Calculated properties

* bare Cu(100), ordered monolayer of the phosphonic acid C11H26NO3P (R-PO(OH)2 → RPO3H* + ½ H2, R = 11-aminoundecyl), 5.26 molecules per nm², 2 per cell: r²SCAN+rVV10 on rev-vdW-DF2 geometries (remark: this kind of calculation missed its lab check; such changes were mostly too negative; a proton has passed between the heads, so the equation gives their average form) coating-induced work function change -1.01 eV
* bare SnO2(110) in the rutile structure, ordered monolayer of the carboxylic acid C8H8O2 (R-COOH → RCOO* + H*, R = benzyl, H* on a surface anion), 3.11 molecules/nm², 2 per cell: BEEF-vdW on rev-vdW-DF2 geometries (remark: this kind of calculation missed its lab check; sensitive to the slab's thickness; such changes were mostly too negative) coating-induced work function change Δφ from the vacuum level shift under flat-band conditions -1.51 eV
* bare Rh(111) surface, ordered monolayer of the phosphonic acid C6H6F9O3P (R-PO(OH)2 → RPO3H* + ½ H2, R = 1H,1H,2H,2H-perfluorohexyl), 2.68 molecules/nm², 1 per cell: BEEF-vdW on rev-vdW-DF2 geometries (remark: this kind of calculation missed its lab check; such changes were mostly too negative) coating-induced work function change 0.09 eV
* bare Ir(111) surface, ordered monolayer of the alcohol C4H10O (R-OH → RO* + ½ H2, R = butyl), 4.49 molecules/nm², 2 per cell: r²SCAN+rVV10 on rev-vdW-DF2 geometries (remark: this kind of calculation missed its lab check; such changes were mostly too negative) coating-induced work function change -1.22 eV
* alpha-phase Al2O3 with a clean exposed (1-102) plane, ordered monolayer of the phosphonic acid C8H19O3P (R-PO(OH)2 → RPO3H* + H*, R = octyl, H* on a surface anion), 4.11 molecules/nm², 1 per cell: BEEF-vdW on rev-vdW-DF2 geometries (remark: this kind of calculation missed its lab check; such changes were mostly too negative) coating-induced work function change Δφ from the vacuum level shift under flat-band conditions -1.09 eV
* bare W(110) surface, ordered monolayer of the carboxylic acid C7HF5O2 (R-COOH → RCOO* + ½ H2, R = pentafluorophenyl), 3.54 molecules/nm², 2 per cell: rev-vdW-DF2 (remark: this kind of calculation missed its lab check; such changes were mostly too negative; a carboxylate has bent over, and binds through its carbon too) coating-induced work function change -0.07 eV
* bare Au(111) surface, ordered monolayer of the sulfonic acid C12H26O3S (R-SO3H → RSO3* + ½ H2, R = dodecyl), 3.43 molecules/nm², 1 per cell: optB88-vdW on rev-vdW-DF2 geometries (remark: this kind of calculation missed its lab check; such changes were mostly too negative; noisy by about 0.05 eV; without the herringbone reconstruction) coating-induced work function change 0.71 eV
* bare Nb(110) surface, ordered monolayer of the phosphonic acid C8H19O3P (R-PO(OH)2 → RPO3H* + ½ H2, R = octyl), 4.34 molecules/nm², 1 per cell: r²SCAN+rVV10 on rev-vdW-DF2 geometries (remark: this kind of calculation missed its lab check; such changes were mostly too negative) coating-induced work function change -2.51 eV
* bare Ag(111) surface, ordered monolayer of the carboxylic acid C7H5F9O2 (R-COOH → RCOO* + ½ H2, R = 1H,1H,2H,2H-perfluorohexyl), 2.32 molecules/nm², 1 per cell: r²SCAN+rVV10 on rev-vdW-DF2 geometries (remark: this kind of calculation missed its lab check; such changes were mostly too negative) coating-induced work function change -0.42 eV
* bare Ta(110) surface, ordered monolayer of the phosphonic acid C6H7O3P (R-PO(OH)2 → RPO3H* + ½ H2, R = phenyl), 4.35 molecules/nm², 2 per cell: r²SCAN+rVV10 on rev-vdW-DF2 geometries (remark: this kind of calculation missed its lab check; such changes were mostly too negative; a ring has leant over, and binds through its carbons; a proton has passed between the heads, so the equation gives their average form) coating-induced work function change -1.37 eV
* bare CoSi2(111), ending in a Si-Co-Si trilayer, ordered monolayer of the amine C8H19N (R-NH2 → RNH2*, R = octyl), 3.28 molecules/nm², 2 per cell: r²SCAN+rVV10 on rev-vdW-DF2 geometries (remark: this kind of calculation missed its lab check; such changes were mostly too negative) coating-induced work function change -2.93 eV
* bare Re(0001) surface, ordered monolayer of the phosphonic acid C6H7O3P (R-PO(OH)2 → RPO3H* + ½ H2, R = phenyl), 5.08 molecules/nm², 2 per cell: r²SCAN+rVV10 on rev-vdW-DF2 geometries (remark: this kind of calculation missed its lab check; such changes were mostly too negative) coating-induced work function change -2.82 eV
* clean wz-ZnO(10-10) surface, ordered monolayer of the thiol C11H22S (R-SH → RS* + H*, R = undec-10-enyl, H* on a surface anion), 3.98 molecules/nm², 2 per cell: r²SCAN+rVV10 on rev-vdW-DF2 geometries (remark: this kind of calculation missed its lab check; such changes were mostly too negative) coating-induced work function change Δφ from the vacuum level shift under flat-band conditions -0.46 eV
* clean θ-TaN(0001) slab terminated in Ta, ordered monolayer of the phosphonic acid C12H27O3P (R-PO(OH)2 → RPO3H* + ½ H2, R = dodecyl), 3.84 molecules/nm², 2 per cell: r²SCAN+rVV10 on rev-vdW-DF2 geometries (remark: this kind of calculation missed its lab check; such changes were mostly too negative; a head's P has sunk onto the metal, so it's no plain phosphonate; a packing with broken molecules is lower, so the layer may not last; a proton has passed between the heads, so the equation gives their average form) coating-induced work function change -2.28 eV
* Si(111), with one OH on each top Si atom, ordered monolayer of the aminosilane C12H29NSi (O-H* + R-SiMe2(NMe2) → O-SiMe2R* + HNMe2, R = octyl), 3.13 molecules/nm², 2 per cell: optB88-vdW on rev-vdW-DF2 geometries (remark: this kind of calculation missed its lab check; such changes were mostly too negative; includes a rearrangement of the surface) coating-induced work function change Δφ from the vacuum level shift under flat-band conditions -0.33 eV
* bare Ni(111) surface, ordered monolayer of the phosphonic acid C11H26NO3P (R-PO(OH)2 → RPO3H* + ½ H2, R = 11-aminoundecyl), 3.21 molecules/nm², 1 per cell: optB88-vdW on rev-vdW-DF2 geometries (remark: this kind of calculation missed its lab check; such changes were mostly too negative; noisy by about 0.05 eV) coating-induced work function change -1.46 eV
* bare anatase TiO2(101) slab, ordered monolayer of the carboxylic acid C8H8O2 (R-COOH → RCOO* + H*, R = benzyl, H* on a surface anion), 5.17 molecules/nm², 2 per cell: optB88-vdW on rev-vdW-DF2 geometries (remark: this kind of calculation missed its lab check; such changes were mostly too negative) coating-induced work function change Δφ from the vacuum level shift under flat-band conditions -0.80 eV
* bare Al(111), ordered monolayer of the thiol C11H24S (R-SH → RS* + ½ H2, R = undecyl), 3.63 molecules per nm², 1 per cell: BEEF-vdW on rev-vdW-DF2 geometries (remark: this kind of calculation missed its lab check; such changes were mostly too negative; a thicker slab binds a little more weakly) coating-induced work function change -0.75 eV
* bare hexagonal La2O3(0001), ordered monolayer of the thiol C12H26S (R-SH → RS* + H*, R = dodecyl, H* on a surface anion), 4.99 molecules per nm², 2 per cell: BEEF-vdW on rev-vdW-DF2 geometries (remark: this kind of calculation missed its lab check; such changes were mostly too negative; includes a rearrangement of the surface) coating-induced work function change Δφ from the vacuum level shift under flat-band conditions -0.12 eV
* pristine AlN(10-10), ordered monolayer of the thiol C11H24S (R-SH → RS* + H*, R = undecyl, H* on a surface anion), 2.59 molecules/nm², 2 per cell: r²SCAN+rVV10 on rev-vdW-DF2 geometries (remark: this kind of calculation missed its lab check; such changes were mostly too negative) coating-induced work function change Δφ from the vacuum level shift under flat-band conditions -0.81 eV
* pristine NiAl(110), ordered monolayer of the carboxylic acid C13H10O2 (R-COOH → RCOO* + ½ H2, R = biphenyl-4-yl), 4.33 molecules/nm², 2 per cell: r²SCAN+rVV10 on rev-vdW-DF2 geometries (remark: this kind of calculation missed its lab check; such changes were mostly too negative) coating-induced work function change -2.25 eV
* bare tetragonal SrTiO3(001), TiO2-ended, ordered monolayer of the thiol C6H6S (R-SH → RS* + H*, R = phenyl, H* on a surface anion), 3.3 molecules/nm², 1 per cell: optB88-vdW on rev-vdW-DF2 geometries (remark: this kind of calculation missed its lab check; such changes were mostly too negative) coating-induced work function change Δφ from the vacuum level shift under flat-band conditions -0.01 eV
* H-terminated Ge(111) (one H per surface Ge atom), ordered monolayer of the alkyne C10H18 (Ge-H* + R-C≡CH → Ge-CH=CHR*, R = octyl), 4.81 molecules/nm², 2 per cell: rev-vdW-DF2 (remark: this kind of calculation missed its lab check; such changes were mostly too negative) coating-induced work function change Δφ from the vacuum level shift under flat-band conditions -1.07 eV
* m-ZrO2(-111) (hydroxylated, 4.5 bridging OH per nm²), ordered monolayer of the silanetriol C8H20O3Si (O-H* + R-Si(OH)3 → O-Si(OH)2R* + H2O, R = octyl), 2.25 molecules/nm², 1 per cell: BEEF-vdW on rev-vdW-DF2 geometries (remark: this kind of calculation missed its lab check; such changes were mostly too negative; the silanes aren't cross-linked; protons moved, so the layer isn't quite the equation's product; includes a rearrangement of the surface) coating-induced work function change Δφ from the vacuum level shift under flat-band conditions -0.58 eV